First-principles data

compound  space group  case  theory  result
RuTiS4  Cmmm  at 2.5 GPa  DFT (PBE)  density of states within about 0.2 eV of the Fermi energy 0.615 states/eV per atom
Y2Bi2NCl  P3m1  -  r2SCAN+rVV10  density of states within about 0.4 eV of the Fermi energy 0.516 states/eV per atom
Ti3PtSi4  Pm  +3% biaxial strain in the (001) plane  DFT (PBE)  density of states within about 0.2 eV of the Fermi energy 0.706 states/eV per atom; energy relative to the unstrained structure 14.03 meV atom⁻¹; mean biaxial stress (tension positive) 4.774 GPa
TaSi7C8  P3m1  -  PET-OMAD-S (machine-learned potential)  Hill-averaged shear modulus G_H 124.9 GPa; E_VRH 312.8 GPa; elastic stiffness c11 434.0 GPa; elastic stiffness c12 104.9 GPa; elastic stiffness c13 81.72 GPa; elastic stiffness c33 487.5 GPa